[r2SCAN] BaAgScSe2S (Cmcm): bulk modulus = 54 GPa
[r²SCAN+U] monoclinic CrSO4·3H2O (Cc, no. 9): bulk modulus = 42 GPa
[r²SCAN+rVV10] LaAuSb (P63/mmc): bulk modulus = 74 GPa
[r2SCAN] BaSrHfZrO6 (F-43m): bulk modulus = 161 GPa
[r²SCAN+rVV10] triclinic C12H18 (P-1, no. 2): bulk modulus = 13 GPa
[r²SCAN+U] rhombohedral Al4 Mg1 O8 V1 (R3m, no. 160): bulk modulus = 201 GPa
[r²SCAN+U] monoclinic Co1 O6 P2 (C2/c, no. 15): bulk modulus = 70 GPa
[r²SCAN+rVV10] tetragonal C8H24MnN2Se10Sn4 (I-4, no. 82): bulk modulus = 14 GPa
[r²SCAN+rVV10] Hg2CdSeS2 (Cmc21): bulk modulus = 59 GPa
[r2SCAN] rhombohedral Al3 Au1 Zr2 (R-3m, no. 166): bulk modulus = 134 GPa
[r²SCAN+U+rVV10] K3Na8Fe(NO3)2(SO4)6·6H2O (R-3): bulk modulus = 34 GPa
[r2SCAN] hexagonal F12 Hg3 Rb5 (P-62m, no. 189): bulk modulus = 33 GPa
[r2SCAN] monoclinic Al2 In5 Sc4 (P2/m, no. 10): bulk modulus = 74 GPa
[r²SCAN+rVV10] orthorhombic Br3 Rb1 Yb1 (Pnma, no. 62): bulk modulus = 23 GPa
[r²SCAN+rVV10] orthorhombic In4 S3 (Pnnm, no. 58): bulk modulus = 36 GPa
[r2SCAN] triclinic Ga2 In1 Mg8 (P-1, no. 2): bulk modulus = 46 GPa
[r2SCAN] orthorhombic B5 Ir2 Rh1 W2 (Imm2, no. 44): bulk modulus = 311 GPa
[r2SCAN] tetragonal Fe1 Ge4 Ni3 Y2 (P-4m2, no. 115): bulk modulus = 126 GPa
[r2SCAN] triclinic As2 Ba2 Cu1 O8 (P-1, no. 2): bulk modulus = 58 GPa
[r2SCAN] tetragonal Au2 Pd1 Zn5 (I4/mmm, no. 139): bulk modulus = 131 GPa
[r2SCAN] Zr2Ni3CuIn2 (P3m1): bulk modulus = 143 GPa
[r2SCAN] Sc6Sn2O (P-3m1): bulk modulus = 85 GPa
[r2SCAN] tetragonal In1 Pd9 Zn2 (P4/mmm, no. 123): bulk modulus = 167 GPa
[r2SCAN] monoclinic Al1 Ca2 Pd2 (C2/c, no. 15): bulk modulus = 67 GPa